DFT results

Within PET-OMat-S (machine-learned potential), Au substituting for In (4-fold site) in Ba2Mg4In3Ga in C222 (1 in 9) is found to have a substitution energy of -0.78 eV.
The (010) surface of Rh2Si (rhodium silicide) in No. 62 (7.8 Å film) was studied in HSEsol (remark: doubtful: it includes the strain energy of another functional's geometry), where its surface formation energy equals 2.47 J/m2.
ordered CdHgSi0.5Ge0.5Se4 in No. 5 was studied in MACE-MPA-0 (machine-learned potential), where its G_Hill equals 14.25 GPa, its E_Hill equals 36.68 GPa, its maximum phonon frequency at Γ (simulation cell) equals 371.8 cm⁻¹, its mixing enthalpy with respect to I-4 CdHgGeSe4 and I-4 CdHgSiSe4 equals 0.011 meV per atom, its Poisson's ratio νH in the Hill approximation equals 0.287 and its longitudinal sound speed in the polycrystalline material equals 2.884 km/s.
Within PET-OMat-S (machine-learned potential), intermetallic NiIn4Ag in No. 123 is found to have an atomic volume of 21.4 Å³ per atom.
Ag2 S4 Si1 Zn1 in No. 42 was studied in hybrid DFT (HSE06), where its atomic volume equals 21.0 Å³ per atom.
Within vdW-DF-C09, CoNi4Si10 (cobalt nickel silicide) in No. 87 (remark: doubtful: it includes the strain energy of another functional's geometry) is found to have an E_form of -0.43 eV/atom.
Within hybrid DFT (HSE06), Cd on the In site (Cd(In)) (next to 4 P) in As4 Ga3 In3 P2 in No. 156 (1 in 9) is found to have a calculated maximum bandgap in the neighbourhood of the Fermi energy of 0.781 eV and a calculated energy separation between the highest filled and lowest empty states of 0.000 eV.
Within AM05, Rb2KNiF6 in Fm-3m is found to have an average DOS within approximately ±0.4 eV of the Fermi level of 0.293 states/eV per atom, a DOS spin polarization near EF of 88.92 % and a maximum site-projected spin moment of 0.752 Bohr magnetons.
A sheet of ordered In0.5Ga0.5Cl3 was studied in DFT (r2SCAN), where its calculated band gap Eg equals 4.64 eV.
W on the Ti site (W(Ti)) in intermetallic TiMo5Pt2 in No. 115 (1 in 4) was studied in DFT (r2SCAN), where its average DOS within approximately ±0.4 eV of the Fermi level equals 0.977 states/eV per atom.
CoNi3Al3 in Imm2 was studied in rMS-RPBEl, where its average DOS within approximately ±0.2 eV of the Fermi level equals 0.622 states/eV per atom, its DOS spin polarization near EF equals -22.03 % and its maximum site-projected spin moment equals 1.469 Bohr magnetons.
Within r²SCAN+D3(BJ)-ATM, the (11-20) surface of CaYS2 in P63/mmc (9.7 Å film) is found to have an average DOS within approximately ±0.2 eV of the Fermi level of 0.591 states/eV per atom.
the intermetallic TaAu5 (010) surface in No. 38 (5.6 Å film) was studied in DFT (LDA), where its calculated band gap Eg equals 0.00 eV.
Within r²SCAN+rVV10, a sheet of TiNiSnS3 (titanium nickel tin sulfide) in No. 11 (2 layers) is found to have an energy of cleavage of 0.66 J/m2.
Neutral Ga on the Mg site (Ga(Mg)) in intermetallic Mg4LaGa3 in No. 123 (32-atom cell, from the pure elements) was studied in DFT-PBEsol, where its energy of formation equals -0.13 eV.
SrCdSbBr in R-3m was studied in HSE06+D3(BJ), where its calculated maximum bandgap in the neighbourhood of the Fermi energy equals 1.006 eV and its calculated energy separation between the highest filled and lowest empty states equals 1.006 eV.
Within MS-PBEl, the (110) surface of LaYAgCu in F-43m (5.1 Å film) is found to have an average DOS within approximately ±0.2 eV of the Fermi level of 1.273 states/eV per atom.
The (100) surface of LaNi2BiSb (lanthanum nickel bismuth antimonide) in No. 129 (4.5 Å film) was studied in DFT-PBEsol, where its surface formation energy equals 0.79 J/m2.
Within DFT (r2SCAN), Fe on the Ni site (Fe(Ni)) in intermetallic Ni3Ga7 in No. 229 (1 in 12) is found to have a substitution energy of 1.74 eV.
Within DFT (r2SCAN), MgPb3S2SeTe in I4mm (remark: doubtful: the cell and its end members may not have kept one structure) is found to have a mixing enthalpy with respect to P4mm Pb4S2SeTe and P4mm Mg4S2SeTe of 43.82 meV per atom.
Be substituting for Al in Ga3AlBAs5 in Imm2 (1 in 5) was studied in DFT-PBEsol, where its substitution energy equals 0.60 eV.
Within r²SCAN+D3(BJ), neutral Te on the Sc site (Te(Sc)) (site 2 of 2) in Bi3 Sb1 Sc2 Te9 in No. 1 (30-atom cell, from the pure elements) is found to have an energy of formation of 4.28 eV.
Within DFT (r2SCAN), the intermetallic ScPd2Cu (100) surface in No. 139 (10.1 Å film) is found to have an average DOS within approximately ±0.2 eV of the Fermi level of 0.412 states/eV per atom.
the intermetallic MgIn2Ga (110) surface in No. 119 (8.8 Å film) was studied in SevenNet-l3i5 (machine-learned potential), where its surface formation energy equals 0.36 J/m2.